{"formula": "cubic barium titanate", "case": "(001) biaxial strain, ε∥ = +2.4%, ε⊥ = 0", "xc": "r2SCAN", "remark": "doubtful", "hole mass (harmonic mean over directions) [m_e]": 1.241}
{"formula": "PbCaHf2O6", "sg": "P4/mmm, No. 123", "case": "at 6 GPa", "xc": "PBEsol", "hole mass (harmonic mean over directions) [m_e]": 0.500}
{"formula": "beta-gallium selenide", "observed": "hole mass 0.2 m_e (hexagonal, along c)", "xc": "LDA", "hole mass (harmonic mean over directions) [m_e]": 0.195}
{"formula": "HfGeSiO6", "sg": "P2", "xc": "PBE", "remark": "doubtful", "hole mass (harmonic mean over directions) [m_e]": 2.551}
{"formula": "AgCuCl2", "sg": "P-4m2, No. 115", "xc": "vdW-DF-cx", "remark": "doubtful: it relaxed to a cell whose proportions differ from the given one's by over 8%", "hole mass (harmonic mean over directions) [m_e]": 2.148}
{"formula": "InAlS3", "sg": "R3c, No. 161", "xc": "PBEsol", "hole mass (harmonic mean over directions) [m_e]": 0.650}
{"formula": "HgAg6Cl8", "sg": "Fm-3m", "xc": "PBEsol", "hole mass (harmonic mean over directions) [m_e]": 0.677}
{"formula": "Cs2PbSnBr6", "sg": "Fm-3m, No. 225", "case": "uniaxial strain ∥ [001]: -0.8%", "xc": "PBEsol", "hole mass (harmonic mean over directions) [m_e]": 0.072, "energy relative to the unstrained cell [meV/atom]": 0.408, "uniaxial stress, positive in tension [GPa]": -0.408}
{"formula": "BiSbSeTe2", "case": "two-dimensional (2D) nanosheet, uniaxial strain εyy = +3.2%, y in-plane and ⊥ shortest lattice vector", "xc": "PBEsol", "hole mass (harmonic mean over directions) [m_e]": 0.473}
{"formula": "PbGe3Si2N8", "sg": "Pm, No. 6", "case": "uniaxial strain ∥ [010]: -1.2%", "xc": "PBE", "remark": "doubtful", "hole mass (harmonic mean over directions) [m_e]": 2.031}
{"formula": "La2GeSiO7", "sg": "Cm", "xc": "PBE", "remark": "doubtful", "hole mass (harmonic mean over directions) [m_e]": 2.742}
{"formula": "InAl2GaS6", "sg": "Cm, No. 8", "xc": "PBE", "remark": "doubtful", "hole mass (harmonic mean over directions) [m_e]": 1.029}
{"formula": "MgZnSi2As4", "sg": "I-4, No. 82", "case": "uniaxial strain ∥ [110]: -3.6%", "xc": "LDA", "hole mass (harmonic mean over directions) [m_e]": 0.197}
{"formula": "lutetium scandate", "sg": "R3m, No. 160", "xc": "PBEsol", "remark": "doubtful", "hole mass (harmonic mean over directions) [m_e]": 0.887}
{"formula": "lithium bismuthate", "sg": "R3c, No. 161", "xc": "PBEsol", "hole mass (harmonic mean over directions) [m_e]": 1.972, "shear modulus (Hill average) [GPa]": 66.47, "Young's modulus (Hill average) [GPa]": 162.3, "elastic constant C11 [GPa]": 177.7, "elastic constant C12 [GPa]": 47.58}
{"formula": "hafnium germanate", "sg": "P-4m2, No. 115", "case": "fixed HfSnO4 cell", "xc": "vdW-DF-C09", "hole mass (harmonic mean over directions) [m_e]": 1.642}
{"formula": "Al3P2As", "sg": "Pmm2, No. 25", "xc": "r2SCAN", "hole mass (harmonic mean over directions) [m_e]": 0.426, "energy relative to the Pmn21 order [meV/atom]": 0.597}
{"formula": "ordered W0.5Mo0.5O3", "case": "two-dimensional (2D) nanosheet, uniaxial strain εyy = +1%, y in-plane and ⊥ shortest lattice vector", "xc": "PBE", "hole mass (harmonic mean over directions) [m_e]": 1.264, "energy relative to the unstrained cell [meV/atom]": 0.497, "uniaxial stress, positive in tension [N/m]": 1.178}
{"formula": "NaBiHf2O6", "sg": "R3", "case": "on the lattice of NaBiTi2O6", "xc": "PBEsol", "hole mass (harmonic mean over directions) [m_e]": 1.965}
{"formula": "Sn3Ge2SiN8", "sg": "Pm, No. 6", "case": "uniaxial strain ∥ [100]: -1.5%", "xc": "PBE", "remark": "doubtful", "hole mass (harmonic mean over directions) [m_e]": 1.661}
{"formula": "3C-silicon carbide", "case": "biaxially strained by +3% in the (111) plane", "observed": "unstrained SiC (3C, F-43m): hole mass 0.45 m_e", "xc": "PBEsol", "hole mass (harmonic mean over directions) [m_e]": 0.498}
{"formula": "Y2Ga2AlInN6", "sg": "P1, No. 1", "case": "(001) biaxial strain, ε∥ = +1.6%, ε⊥ = 0", "xc": "PBE", "hole mass (harmonic mean over directions) [m_e]": 1.598, "energy relative to the unstrained cell [meV/atom]": 7.204, "mean in-plane stress, positive in tension [GPa]": 4.965}
{"formula": "chalcopyrite zinc tin phosphide", "sg": "I-42d, No. 122", "xc": "r2SCAN", "hole mass (harmonic mean over directions) [m_e]": 0.185}
{"formula": "PbSnF2Br2", "sg": "P4mm", "case": "on the lattice of PbSnF2Cl2", "xc": "r2SCAN", "hole mass (harmonic mean over directions) [m_e]": 1.209}
{"formula": "Pb2TiSiO6", "sg": "P4/mmm, No. 123", "xc": "PBEsol", "hole mass (harmonic mean over directions) [m_e]": 0.382, "shear modulus (Hill average) [GPa]": 111.6, "Young's modulus (Hill average) [GPa]": 281.6, "Poisson's ratio (Hill average)": 0.262, "longitudinal speed of sound in a polycrystal [km/s]": 6.301}
{"formula": "ScGa4Al3N8", "sg": "Pm", "xc": "LDA", "hole mass (harmonic mean over directions) [m_e]": 0.783}
{"formula": "Ga2AlN3", "sg": "Cm", "xc": "PBEsol", "hole mass (harmonic mean over directions) [m_e]": 0.615}
{"formula": "Li4PH", "sg": "I41/a, No. 88", "xc": "PW91", "hole mass (harmonic mean over directions) [m_e]": 1.297}
{"formula": "alpha-magnesium hydride", "case": "at 16 GPa", "xc": "r2SCAN", "hole mass (harmonic mean over directions) [m_e]": 0.957}
{"formula": "MgCdSiGeO6", "sg": "R3", "case": "+2.25% biaxial strain in the (0001) plane, other dimensions held", "xc": "PBE", "remark": "doubtful", "hole mass (harmonic mean over directions) [m_e]": 2.481}
{"formula": "ordered GeS0.25Se0.75", "sg": "Pm, No. 6", "case": "uniaxial strain ∥ [010]: +1%", "xc": "PBE", "remark": "doubtful", "hole mass (harmonic mean over directions) [m_e]": 0.526}
{"formula": "GeSi2N4", "sg": "R3m, No. 160", "case": "uniaxial strain ∥ [1-100]: +1.2%", "xc": "GFN1-xTB (tight binding)", "remark": "doubtful", "hole mass (harmonic mean over directions) [m_e]": 2.994}